Calculated properties

| Crystal | Symmetry | Case | Functional | Remark | Result |
|---|---|---|---|---|---|
| Cu3Ge | Pm-3m | under +2.25% shear between [001] and [110] | MACE-MPA-0 (machine-learned potential) | - | strain energy Es 0.737 meV/atom; shear stress τ 0.816 GPa |
| ZrTi2VC4 | C2/m | -1.2% biaxial strain in the (001) plane | LDA | - | strain energy Es 5.691 meV/atom; mean in-plane stress σ∥ (positive = tensile) -7.643 GPa |
| PdInF6 | P-1 | +1.2% uniaxial strain along [100] | PBEsol | - | strain energy Es -0.198 meV/atom; uniaxial tensile stress (negative in compression) 0.202 GPa |
| CdZnCu2Pt4Sc8 | P2/m | -0.8% (001) biaxial strain | SevenNet-l3i5 (machine-learned potential) | - | strain energy Es 1.178 meV/atom; mean in-plane stress σ∥ (positive = tensile) -1.299 GPa |
| AlPtZr | P-62m | -3% [1-100] uniaxial strain | r²SCAN | - | strain energy Es 5.723 meV/atom; uniaxial tensile stress (negative in compression) -3.226 GPa |
| Ba3Y4O9 | R3 | +2.4% biaxial strain in the (0001) plane | PET-MAD-S 1.6 (machine-learned potential) | doubtful | strain energy Es 13.90 meV/atom; mean in-plane stress σ∥ (positive = tensile) 5.238 GPa |
| HfZrO4 | I41/a | +0.5% biaxial strain in the (001) plane | r²SCAN | - | strain energy Es 0.856 meV/atom; mean in-plane stress σ∥ (positive = tensile) 2.955 GPa |
| Cs2PtI6 | Fm-3m | +1.5% biaxial strain in the (111) plane, other dimensions held | PET-MAD-S 1.6 (machine-learned potential) | - | strain energy Es 1.244 meV/atom; mean in-plane stress σ∥ (positive = tensile) 0.302 GPa |
| C6H4F8N2O6 | P-1 | -0.8% (100) biaxial strain | rVV10 | - | strain energy Es 0.160 meV/atom; mean in-plane stress σ∥ (positive = tensile) -0.335 GPa |
| TaCd2N3 | C2/m | +0.8% [100] uniaxial strain | PET-OMAD-S (machine-learned potential) | - | strain energy Es 0.523 meV/atom; uniaxial tensile stress (negative in compression) 1.692 GPa |
| TiSe | Pnma | +1.6% [001] uniaxial strain, lateral dimensions fixed | PET-OMat-S (machine-learned potential) | - | strain energy Es 2.153 meV/atom; uniaxial tensile stress (negative in compression) 2.432 GPa |
| inverse perovskite InTi3N | - | +2.4% biaxial strain parallel to (111), zero out-of-plane strain | PET-OMat-S+D3(BJ) (machine-learned potential) | - | strain energy Es 16.22 meV/atom; mean in-plane stress σ∥ (positive = tensile) 7.149 GPa |
| HgCd3S4 | R3m | +2% (11-20) biaxial strain | AM05 | - | strain energy Es 5.948 meV/atom; mean in-plane stress σ∥ (positive = tensile) 1.901 GPa |
| Pb4SnSe3Te2 | R3m | +0.75% biaxial strain in the (11-20) plane | PBEsol | - | strain energy Es 0.957 meV/atom; mean in-plane stress σ∥ (positive = tensile) 0.694 GPa |
| CdMg2S2Te | Cmc2_1 | +1.5% (001) biaxial strain | PBEsol | - | strain energy Es 2.705 meV/atom; mean in-plane stress σ∥ (positive = tensile) 1.150 GPa |
| BiAgRb2Br6 | Fm-3m | -2% [111] uniaxial strain | r²SCAN | - | strain energy Es 0.868 meV/atom; uniaxial tensile stress (negative in compression) -0.376 GPa |
| Sc5RbTe8 | C2/m | -1% [100] uniaxial strain | PBEsol | - | strain energy Es 0.432 meV/atom; uniaxial tensile stress (negative in compression) -0.431 GPa |
| ZrTe5 | Cmcm | +0.75% [001] uniaxial strain | LDA | - | strain energy Es 0.408 meV/atom; uniaxial tensile stress (negative in compression) 0.426 GPa |
| SrBaCl4 | P4/mmm | +2.4% biaxial strain parallel to (110), zero out-of-plane strain | PET-OMat-S (machine-learned potential) | - | strain energy Es 8.040 meV/atom; mean in-plane stress σ∥ (positive = tensile) 1.612 GPa |
| Cr3Mo3W6C7N5 | P1 | +1% biaxial strain parallel to (001), zero out-of-plane strain | MACE-MPA-0 (machine-learned potential) | - | strain energy Es 4.864 meV/atom; mean in-plane stress σ∥ (positive = tensile) 7.734 GPa |
| Ni3Ti5 | P4/mmm | +2.4% biaxial strain parallel to (001), zero out-of-plane strain | MEAM (force field) | - | strain energy Es 13.71 meV/atom; mean in-plane stress σ∥ (positive = tensile) 6.112 GPa |
| rhombohedral Bi | - | +1.5% [11-20] uniaxial strain | PBEsol | - | strain energy Es 1.268 meV/atom; uniaxial tensile stress (negative in compression) 0.786 GPa |
| BiIn | P4/nmm | +2.4% biaxial strain parallel to (110), zero out-of-plane strain | mBEEF | doubtful | strain energy Es 6.210 meV/atom |
| C20H12F2N4O4 | C2/c | +1.5% biaxial strain in the (100) plane | rVV10 | - | strain energy Es 0.260 meV/atom; mean in-plane stress σ∥ (positive = tensile) 0.321 GPa |